Calculated properties

According to r2SCAN, V_{Ni} (q = 0) in Fe8Pt3Ni [Pmmm] (48-atom host supercell, chemical potentials taken from the elemental phases) has a formation energy of 1.67 eV. At the PET-MAD-S 1.6+D3(BJ) (machine-learned potential) level, Sb_{P} (q = 0) (site 1 of 5) in In8P5Sb3 [Cm] (32-atom host supercell, chemical potentials taken from the elemental phases) shows a formation energy of 0.50 eV. At the r2SCAN level, V_{Nb} (q = 0) (next to 8 Nb) in Nb3Mo [Fm-3m] (supercell of 32 atoms, under molybdenum-rich conditions) shows a formation energy of 2.33 eV. At the PBEsol+D3(BJ) level, Cu_{i} (q = 0) in lanthanum diselenide [C2/m] (supercell of 24 atoms, under selenium-rich conditions) (remark: doubtful: it includes the strain energy of another functional's geometry) shows a formation energy of 1.73 eV. According to r²SCAN+D3(BJ), B_{i} (q = 0) in MgLa2CBi [P4/mmm] (40-atom host supercell, chemical potentials taken from the elemental phases) (remark: doubtful: it includes the strain energy of another functional's geometry) has a formation energy of 2.21 eV. According to PBEsol, Sn_{Te} (q = 0) in AgSn2TeSe3 [R-3m] (28-atom host supercell, chemical potentials taken from the elemental phases) has a formation energy of 0.66 eV. At the HSE06 level, a neutral Ag-on-Zn antisite (site 1 of 2) in AgCuZn2 [I-4m2] (36-atom cell, from the pure elements) (remark: doubtful: it includes the strain energy of another functional's geometry) shows a formation energy of 0.35 eV. According to r2SCAN, O_{i} (q = 0) in YScAuAg [F-43m] (32-atom host supercell, chemical potentials taken from the elemental phases) (remark: doubtful: a label or description may not fit the structure that was computed) has a formation energy of -4.09 eV. According to PBEsol, a neutral Ga interstitial in Ba2GaAsO [P-1] (30-atom cell, from the pure elements) has a formation energy of 1.31 eV. According to r2SCAN, V_{Se} (q = 0) (5-fold site) in Hf3BSe3 [P21/m] (28-atom host supercell, chemical potentials taken from the elemental phases) has a formation energy of 4.01 eV. At the PBEsol level, V_{N} (q = 0) (site 5 of 6) in Zr4TiNbN6 [P3m1] (48-atom host supercell, chemical potentials taken from the elemental phases) shows a formation energy of 2.43 eV. At the optPBE-vdW level, Sb_{S} (q = 0) (next to 2 Sb and 1 Y) in K2YSbS4 [P2/m] (32-atom host supercell, chemical potentials taken from the elemental phases) (remark: doubtful: it includes the strain energy of another functional's geometry) shows a formation energy of 3.23 eV. At the PBEsol level, V_{O} (q = 0) (next to 2 Mo and 1 Nb) in NbMoO4 [I-4m2] (30-atom host supercell, chemical potentials taken from the elemental phases) shows a formation energy of 5.37 eV. At the r2SCAN level, V_{O} (q = 0) (site 1 of 4) in CdSnGe2O7 [Imma] (44-atom host supercell, chemical potentials taken from the elemental phases) shows a formation energy of 3.77 eV. At the HSE06 level, V_{Sn} (q = 0) (7-fold site) in Pt3Sn4 [R-3m] (supercell of 28 atoms, under tin-rich conditions) (remark: doubtful: it includes the strain energy of another functional's geometry) shows a formation energy of 1.35 eV. At the r2SCAN level, V_{Ga} (q = 0) (site 1 of 4) in Ga7Al3 [P-1] (supercell of 30 atoms, under gallium-rich conditions) shows a formation energy of -0.16 eV. At the r2SCAN level, Co_{Ni} (q = 0) (next to 4 Co and 8 Ni) in CoNi6Cu [P4/mmm] (32-atom host supercell, chemical potentials taken from the elemental phases) shows a formation energy of 0.00 eV. At the HSE06 level, La_{Zr} (q = 0) in LaZr2Ir2 [I4/mmm] (25-atom host supercell, chemical potentials taken from the elemental phases) (remark: doubtful: it includes the strain energy of another functional's geometry) shows a formation energy of 1.39 eV. At the PBEsol level, V_{H} (q = 0) (9-fold site) in trigonal gadolinium(III) hydride (supercell of 24 atoms, under gadolinium-rich conditions) shows a formation energy of 0.09 eV. According to r2SCAN, a neutral Nb-on-Ru antisite (4-fold site) in Nb3Ru5B2 [P4/mbm] (40-atom cell, from the pure elements) has a formation energy of 1.99 eV. At the PBEsol level, F_{i} (q = 0) in Cd6Se5Te [Pmm2] (24-atom host supercell, chemical potentials taken from the elemental phases) shows a formation energy of -1.87 eV. At the MS-PBEl level, V_{S} (q = 0) in La3Sb2S [P-3m1] (24-atom host supercell, chemical potentials taken from the elemental phases) (remark: doubtful: it includes the strain energy of another functional's geometry) shows a formation energy of 4.69 eV. According to HSE06, Fe_{Mn} (q = 0) in MnRuFeAl [R3m] (32-atom host supercell, chemical potentials taken from the elemental phases) (remark: doubtful: it includes the strain energy of another functional's geometry) has a formation energy of -0.87 eV. At the r2SCAN level, a neutral Bi vacancy in Sc8Bi3AsTe4 [R-3m] (32-atom cell, from the pure elements) shows a formation energy of 2.94 eV.